BEEF-vdW run on Cu3BS4 (space group I-42m) finished: ΔH_f = -0.34 eV/atom